DFT results

DFT-r2SCAN gives ordered K₀.₄Li₀.₆F (Amm2) a r2SCAN band gap before spin-orbit correction of 7.19 eV.
DFT-r2SCAN predicts that TlHfS₂Cl (P2₁/m) has a r2SCAN band gap before spin-orbit correction of 1.67 eV.
DFT-r2SCAN gives C₁₄H₁₆N₄O₃ (P1̄) a r2SCAN band gap before spin-orbit correction of 2.54 eV.
DFT-r2SCAN gives Cs₂NaTlF₆ (Fm3̄m) a r2SCAN band gap before spin-orbit correction of 4.39 eV.
DFT-r2SCAN gives BaCa₂Ti₂H₁₄ (I4/mmm) a r2SCAN band gap before spin-orbit correction of 1.73 eV.
DFT-r2SCAN predicts that Cs₂Mg₃SnAs₄ (Cm) has a r2SCAN band gap before spin-orbit correction of 0.09 eV.
DFT-r2SCAN predicts that La₃SiN₃Se₂ (R3̄) has a r2SCAN band gap before spin-orbit correction of 2.53 eV.
DFT-r2SCAN gives LiBaScTe₃ (Cmcm) a r2SCAN band gap before spin-orbit correction of 0.90 eV.
DFT-r2SCAN gives C12H19BO3 (P-1) a r2SCAN band gap before spin-orbit correction of 4.03 eV.
DFT-r2SCAN predicts that Cs₂RbLaBr₆ (P2₁/c) has a r2SCAN band gap before spin-orbit correction of 4.68 eV.
DFT-r2SCAN predicts that YTeAt (Pmmn) has a r2SCAN band gap before spin-orbit correction of 1.63 eV.
DFT-r2SCAN gives vacancy-ordered double perovskite Rb₂PdCl₆ a r2SCAN band gap before spin-orbit correction of 1.34 eV.
DFT-r2SCAN gives Rb₂HPO₄ (P2₁) a r2SCAN band gap before spin-orbit correction of 5.01 eV.
DFT-r2SCAN predicts that AgCoO₃ (P1̄) has a r2SCAN band gap before spin-orbit correction of 0.00 eV.
DFT-r2SCAN gives RbAlS₃ (Cc) a r2SCAN band gap before spin-orbit correction of 2.74 eV.
DFT-r2SCAN predicts that C₇H₇NO₄S (P2₁/c) has a r2SCAN band gap before spin-orbit correction of 3.04 eV.
DFT-r2SCAN gives K₂Pb(CO₃)₂ (R3̄m) a r2SCAN band gap before spin-orbit correction of 3.53 eV.
DFT-r2SCAN predicts that Cs₂ZrGe₂O₇ (C2/c) has a r2SCAN band gap before spin-orbit correction of 4.68 eV.
DFT-r2SCAN gives SrLa₂SnO₆ (R3̄) a r2SCAN band gap before spin-orbit correction of 4.41 eV.
DFT-r2SCAN gives LaTeF (P6₃/mmc) a r2SCAN band gap before spin-orbit correction of 1.27 eV.
DFT-r2SCAN predicts that AgHg₂GaS₄ (I4̄2m) has a r2SCAN band gap before spin-orbit correction of 0.54 eV.
DFT-r2SCAN gives BaSi(BO₃)₂ (R3̄) a r2SCAN band gap before spin-orbit correction of 5.50 eV.
DFT-r2SCAN predicts that Sr₂ScRhO₅ (Cmc2₁) has a r2SCAN band gap before spin-orbit correction of 1.36 eV.
DFT-r2SCAN gives CsRbHBr₃ (Cmcm) a r2SCAN band gap before spin-orbit correction of 4.57 eV.